## gaseous Mg(SiH3)2⁻, doublet, anion of: bis(silyl)magnesium
ωB97X-D3(BJ) results
Hirshfeld partial charge on magnesium: -0.02 e
Hirshfeld charge on each silyl ligand: -0.49 e
net Hirshfeld spin population at the Mg site: 0.75
Hirshfeld spin population on each silyl ligand: 0.12

## gaseous Mg(CF3)2, name: bis(trifluoromethyl)magnesium
ωB97X-D3(BJ) results
Hirshfeld partial charge on magnesium: 0.78 e
Hirshfeld charge on each trifluoromethyl ligand: -0.39 e

## gaseous MgCl(NEt2)⁺, doublet, cation of: chloro(diethylamido)magnesium
ωB97X-D3(BJ) results
Hirshfeld partial charge on magnesium: 0.74 e
Hirshfeld partial charge on chlorine: -0.30 e
diethylamido (NEt2) Hirshfeld group charge: 0.56 e
net Hirshfeld spin population at the Mg site: 0.04
net Hirshfeld spin population at the Cl site: 0.00
net Hirshfeld spin of the N(C2H5)2 fragment: 0.96

## gaseous MgH(NEtMe)⁺, doublet, cation of: (ethylmethylamido)hydridomagnesium
ωB97X-D3(BJ) results
Hirshfeld partial charge on magnesium: 0.69 e
Hirshfeld charge on the terminal H atom bonded to the central Mg: -0.19 e
q_Hirshfeld(NEtMe): 0.51 e
net Hirshfeld spin population at the Mg site: 0.03
integrated spin density on the monoatomic H ligand of the central Mg (Hirshfeld partitioning): 0.00
Hirshfeld ρ_spin(NEtMe): 0.97

## gaseous Mg(NH2)(NEt2), name: amido(diethylamido)magnesium
ωB97X-D3(BJ) results
Hirshfeld partial charge on magnesium: 0.63 e
amido ligand charge (Hirshfeld): -0.36 e
diethylamido (NEt2) Hirshfeld group charge: -0.28 e

## gaseous MgEt(NH2), name: amido(ethyl)magnesium
ωB97X-D3(BJ) results
Hirshfeld partial charge on magnesium: 0.68 e
ethyl group Hirshfeld charge q(Et): -0.32 e
amido ligand charge (Hirshfeld): -0.36 e

## gaseous Mg(SH)⁻, singlet, anion of: (sulfanyl)magnesium
ωB97X-D3(BJ) results
Hirshfeld partial charge on magnesium: -0.44 e
Hirshfeld partial charge of the hydrosulfido ligand: -0.56 e